DFT results

half-Heusler MgPdSb, DFT-r2SCAN optimised crystal structure / LAK + Boltzmann transport with a constant relaxation time (remark: the same calculation in r2SCAN missed its lab check on Hall coefficients for a constant mean free path) / ordinary low-field Hall coefficient RH at 295 K (negative for electrons): 1.76 ×10⁻¹⁰ m³/C
La3Pt4Zn4 (Immm, no. 71), relaxed using the r2SCAN functional, a the shortest axis and c the longest / HSE06 + Boltzmann transport with a constant mean free path (remark: the same calculation in r2SCAN missed its lab check; the mean Hall coefficient's sign depends on the scattering that is assumed; so anisotropic that a polycrystal's value can lie far from the mean) / ordinary RH at 295 K (H ∥ a, low-field limit, negative if electron-like): 2.72 ×10⁻¹⁰ m³/C / ordinary Hall coefficient R0 at 295 K in a weak field parallel to b (negative for electron-like carriers): -1.39 ×10⁻¹⁰ m³/C / ordinary weak-field Hall coefficient at 295 K with the field along the c axis (negative for electron-like carriers): -2.01 ×10⁻¹⁰ m³/C / 295 K ordinary Hall coeff. (low field, avg. over directions, − for electrons, + for holes): -0.225 ×10⁻¹⁰ m³/C
Sr2PbGe2 (Cmmm, no. 65), r2SCAN-relaxed structure, a < c < b / LAK + Boltzmann transport with a constant mean free path (remark: the same calculation in r2SCAN missed its lab check; a component's sign depends on the scattering that is assumed) / ordinary RH at 295 K (H ∥ a, low-field limit, negative if electron-like): 5.71 ×10⁻¹⁰ m³/C / ordinary Hall coefficient R0 at 295 K in a weak field parallel to b (negative for electron-like carriers): 0.538 ×10⁻¹⁰ m³/C / ordinary weak-field Hall coefficient at 295 K with the field along the c axis (negative for electron-like carriers): 6.20 ×10⁻¹⁰ m³/C / 295 K ordinary Hall coeff. (low field, avg. over directions, − for electrons, + for holes): 4.15 ×10⁻¹⁰ m³/C
BaZn2Si2 (I4/mmm, no. 139), DFT-r2SCAN optimised crystal structure / PBEsol + Boltzmann transport with a constant mean free path (remark: the same calculation in r2SCAN missed its lab check; a component's sign depends on the scattering that is assumed) / ordinary RH at 295 K (H ∥ a, low-field limit, negative if electron-like): 8.12 ×10⁻¹⁰ m³/C / ordinary weak-field Hall coefficient at 295 K with the field along the c axis (negative for electron-like carriers): 1.46 ×10⁻¹⁰ m³/C / 295 K ordinary Hall coeff. (low field, avg. over directions, − for electrons, + for holes): 5.90 ×10⁻¹⁰ m³/C
RhPb2 (I4/mcm, no. 140), DFT-r2SCAN optimised crystal structure / r2SCAN + Boltzmann transport with a constant relaxation time (remark: this method missed its lab check on Hall coefficients for a constant mean free path; the mean Hall coefficient's sign depends on the scattering that is assumed) / ordinary RH at 295 K (H ∥ a, low-field limit, negative if electron-like): 3.03 ×10⁻¹⁰ m³/C / ordinary weak-field Hall coefficient at 295 K with the field along the c axis (negative for electron-like carriers): -1.23 ×10⁻¹⁰ m³/C / 295 K ordinary Hall coeff. (low field, avg. over directions, − for electrons, + for holes): 1.61 ×10⁻¹⁰ m³/C
ZrCo3B2 (R-3m, no. 166), DFT-r2SCAN optimised crystal structure / HSE06 + Boltzmann transport with a constant mean free path (remark: the same calculation in r2SCAN missed its lab check; so anisotropic that a polycrystal's value can lie far from the mean) / ordinary RH at 295 K (H ∥ a, low-field limit, negative if electron-like): 3.38 ×10⁻¹⁰ m³/C / ordinary weak-field Hall coefficient at 295 K with the field along the c axis (negative for electron-like carriers): -0.884 ×10⁻¹⁰ m³/C / 295 K ordinary Hall coeff. (low field, avg. over directions, − for electrons, + for holes): 1.96 ×10⁻¹⁰ m³/C
HfIr3B4 (P63/m), r2SCAN structure / r2SCAN with spin–orbit coupling + Boltzmann transport with a constant relaxation time (remark: the same calculation in r2SCAN missed its lab check on Hall coefficients for a constant mean free path; so anisotropic that a polycrystal's value can lie far from the mean) / ordinary RH at 295 K (H ∥ a, low-field limit, negative if electron-like): -6.02 ×10⁻¹⁰ m³/C / ordinary weak-field Hall coefficient at 295 K with the field along the c axis (negative for electron-like carriers): 1.06 ×10⁻¹⁰ m³/C / 295 K ordinary Hall coeff. (low field, avg. over directions, − for electrons, + for holes): -3.66 ×10⁻¹⁰ m³/C
Pd5GaP (P4/mmm, no. 123), DFT-r2SCAN optimised crystal structure / HSE06 + Boltzmann transport with a constant relaxation time (remark: the same calculation in r2SCAN missed its lab check on Hall coefficients for a constant mean free path; the lattice has imaginary phonons at 295 K in one or more functionals; the mean Hall coefficient's sign depends on the scattering that is assumed) / ordinary RH at 295 K (H ∥ a, low-field limit, negative if electron-like): 3.76 ×10⁻¹⁰ m³/C / ordinary weak-field Hall coefficient at 295 K with the field along the c axis (negative for electron-like carriers): 0.385 ×10⁻¹⁰ m³/C / 295 K ordinary Hall coeff. (low field, avg. over directions, − for electrons, + for holes): 2.63 ×10⁻¹⁰ m³/C
Li4Ba3Sn8 (C2/m, no. 12), structure optimized with r2SCAN, axes chosen so that a > c > b / r2SCAN + Boltzmann transport with a constant relaxation time (remark: this method missed its lab check on Hall coefficients for a constant mean free path; a component's sign depends on the scattering that is assumed; so anisotropic that a polycrystal's value can lie far from the mean) / 295 K ordinary Hall coeff. (low field, avg. over directions, − for electrons, + for holes): -12.6 ×10⁻¹⁰ m³/C
1H-CaAlSi, DFT-r2SCAN optimised crystal structure / HSE06 + Boltzmann transport with a constant mean free path (remark: the same calculation in r2SCAN missed its lab check; the mean Hall coefficient's sign depends on the scattering that is assumed) / ordinary RH at 295 K (H ∥ a, low-field limit, negative if electron-like): -0.284 ×10⁻¹⁰ m³/C / ordinary weak-field Hall coefficient at 295 K with the field along the c axis (negative for electron-like carriers): -1.86 ×10⁻¹⁰ m³/C / 295 K ordinary Hall coeff. (low field, avg. over directions, − for electrons, + for holes): -0.809 ×10⁻¹⁰ m³/C
TiAs2-type hafnium diantimonide, r2SCAN-relaxed structure, c < a < b / r2SCAN + Boltzmann transport with a constant relaxation time (remark: this method missed its lab check on Hall coefficients for a constant mean free path; the mean Hall coefficient's sign depends on the scattering that is assumed; so anisotropic that a polycrystal's value can lie far from the mean) / ordinary RH at 295 K (H ∥ a, low-field limit, negative if electron-like): -10.9 ×10⁻¹⁰ m³/C / ordinary Hall coefficient R0 at 295 K in a weak field parallel to b (negative for electron-like carriers): -16.8 ×10⁻¹⁰ m³/C / ordinary weak-field Hall coefficient at 295 K with the field along the c axis (negative for electron-like carriers): -47.8 ×10⁻¹⁰ m³/C / 295 K ordinary Hall coeff. (low field, avg. over directions, − for electrons, + for holes): -25.2 ×10⁻¹⁰ m³/C
LaNiP (P63/mmc, no. 194), DFT-r2SCAN optimised crystal structure / r2SCAN with spin–orbit coupling + Boltzmann transport with a constant mean free path (remark: the same calculation in r2SCAN missed its lab check; so anisotropic that a polycrystal's value can lie far from the mean) / ordinary RH at 295 K (H ∥ a, low-field limit, negative if electron-like): 1.75 ×10⁻¹⁰ m³/C / ordinary weak-field Hall coefficient at 295 K with the field along the c axis (negative for electron-like carriers): -0.277 ×10⁻¹⁰ m³/C / 295 K ordinary Hall coeff. (low field, avg. over directions, − for electrons, + for holes): 1.07 ×10⁻¹⁰ m³/C